r2SCAN with HSE06 band edges predicts that a Ta_i center in corundum-type gallium oxide (optimal growth conditions for doping, Ta at -2.61 eV on a chemical-potential scale where the pure element is 0) (remark: a lower state may be missing; an unsure finite-size correction; not checked against measurements) has a defect formation energy of the +5 charge state for E_F at the valence band edge of -10.65 eV, a defect formation energy of the +4 charge state for E_F at the valence band edge of -7.50 eV, a defect formation energy of the +3 charge state for E_F at the valence band edge of -4.38 eV and an energy of defect formation with the Fermi level at the gap centre of 0.94 eV.

r2SCAN gives polar orthorhombic (Pca21) ZrO2 with La on 6.25% of the cation sites and Nb on 6.25% of the cation sites (stress-free, one quasi-random Zr28La2Nb2O64 cell, uniform polarization reversal through the tetragonal structure) (remark: not checked against measurements; probably an upper bound) a polarization reversal barrier of 21.7 meV per formula unit.

B2GP-PLYP-D3(BJ)//ωB97X-D3(BJ) predicts that the gas-phase ion-pair formation e⁻ + AsOBr2 → AsOBr⁺ + Br⁻ + e⁻ (remark: not checked against measurements) has a reaction threshold energy from thermochemistry at 0 K of 8.04 eV.

LAK ΔSCF on r2SCAN geometries predicts that an O atom (bonded to 2 Si at 1.62 to 1.72 Å and 1 Mo at 2.42 Å; 2.3 Å into the amorphous SiO2 from the electrode's outer plane) in a stack of a-SiO2 between two Mo(110) contacts (1.8 extra O/nm²) (remark: atoms' shifts narrowly missed their lab check; one small model of the interface; the stack has a lower, rebuilt form; the shift's zero is unsure by a few tenths of an eV) has an O 1s binding energy shift relative to the average in amorphous SiO2 at 3 to 5.5 Å from the metal of -0.05 eV.

HSE06 on r2SCAN+rVV10 geometries gives Si-doped layered hexagonal Al0.67Sc0.33N with charge-compensating cation vacancies (Si on 12.5%, vacancies on 4.17% of cation sites), layers held flat (fully relaxed, single Al24Sc16Si6N48 SQS) (remark: this method missed its lab check) a calculated band gap (counting any defect levels) of 3.0 eV.

rev-vdW-DF2 gives Th2S3-type titanium(III) oxide (Pnma) a d_min(O-O) of 2.393 Å, a minimum O-Ti distance of 1.995 Å and a d_min(Ti-Ti) of 2.836 Å.

r2SCAN gives an O atom (bonded to 1 In and 2 Ga; 3.73 Å from the defect) at an O vacancy (charge +2; the missing O was bonded to 1 In and 2 Zn; nearest metals Zn at 1.9 Å, Zn at 2.3 Å, In at 2.4 Å, Zn at 3.3 Å and In at 3.3 Å) in a-InGaZnO4 cooled at a rate of 270 × 10¹² K/s (remark: such values missed their lab check; a learned potential made the glass) a C_Q(¹⁷O) of 3.44 MHz and a quadrupolar asymmetry parameter η_Q of 0.87.

rev-vdW-DF2 gives the bond-breaking step CH4* → CH3* + hydrogen adatom on rhodium (111) with a preadsorbed CHC density of 4.0 nm⁻² (A = 1.01 nm²) (remark: this method missed its lab check on clean surfaces' barriers; the surface itself rearranges; the layer rearranges into a lower form than its reference) a reaction barrier measured from the adsorbed reactant of 0.78 eV, a reverse activation energy relative to the separately adsorbed products of 0.61 eV, a transition-state level on the energy profile, with the gas-phase reactant as zero of 0.56 eV and a transition-state energy relative to that on the clean surface, both referenced to the gas phase of 0.08 eV.

rev-vdW-DF2 predicts that SiI2 adsorbed on Si-terminated Mo5Si3(110) (remark: this method missed its lab check on binding energies) has a ΔG of adsorption at 200 °C and a pressure of 10 Pa, harmonic adsorbate model of -1.44 eV, a ΔG of adsorption at 300 °C and a pressure of 10 Pa, harmonic adsorbate model of -1.17 eV and a ΔG of adsorption at 400 °C and a pressure of 10 Pa, harmonic adsorbate model of -0.90 eV.

HSE06 gives a F_i center in zinc-blende indium phosphide (F-43m) (remark: a lower state may be missing; this method missed its lab check) a (1−/1+) defect level above the top of the valence band of 0.31 eV and a (1−/1+) defect level below the bottom of the conduction band of 1.11 eV.

HSE06 gives Sb on Si's site in Si2N2O (Cmc21) (charge 0, spin 1/2, about C1 symmetry, nucleus: Si with 1 O at 1.63 Å and 3 N at 1.69 to 1.72 Å, 3.07 Å from the atom with the most spin) (remark: the isotropic part lacks core polarization) a ²⁹Si Fermi contact term of 8.31 MHz and an anisotropic part b of the silicon-29 hyperfine interaction (where A∥ = a + 2b) of -0.81 MHz.

PBEsol gives W-doped Σ5 (310)[001] symmetric tilt grain boundary of bcc Mo (one segregated atom for every 0.78 nm² of boundary) (remark: only its sign in r2SCAN was checked against measurements) a free-surface minus interface segregation energy per solute atom (Rice-Wang, negative = embrittling), with the most stable site on either fracture surface of -0.02 eV.

ωB97M-V//r2SCAN+rVV10 gives the reaction Hf(TMEDA)* + 4 F* → Hf vacancy + HfF4(TMEDA)(g) (TMEDA = tetramethylethylenediamine) at a top Hf atom (originally bonded to 6 F) on amorphous HfF4 model (cell area 1.39 nm²) (remark: not checked against measurements; one site of one small amorphous model) an energy to desorb the etch product of 3.31 eV.

a collision-limit estimate on r2SCAN-D4//PBE0-D3(BJ) gives the gas-phase reaction ScCl3(py) → ScCl3 + pyridine (py: pyridine) (remark: not checked against measurements) a common logarithm of an upper bound on the high-pressure-limit rate constant in s⁻¹ at 200 °C of -0.8, a common logarithm of an upper bound on the high-pressure-limit rate constant in s⁻¹ at 300 °C of 2.4 and a common logarithm of an upper bound on the high-pressure-limit rate constant in s⁻¹ at 400 °C of 4.6.

r2SCAN with HSE06 band edges gives a Sb_Hf center in HZO (HfZrO4) (P-1) (chemically ordered alloy) (remark: the host's gap may be too narrow; this method missed its lab check) a (1−/1+) defect level above the top of the valence band of 3.14 eV and a (1−/1+) defect level below the bottom of the conduction band of 2.24 eV.

PBE0-D3(BJ) predicts that the gas-phase reaction CrO2Cl2 → CrOCl2 + O has a R(Cr-O_LG) in the reactant, LG = leaving group of 1.536 Å, an overall Wiberg-Mayer bond order between the leaving ligand and the rest of the complex of 1.91, a relaxed force constant (1/compliance constant) of the scissile bond of 905 N/m, a Q_Bader(L), L = leaving ligand, reactant geometry of -0.59 e and a ΔE_elec for dissociation into unrelaxed fragments of 401 kJ mol⁻¹.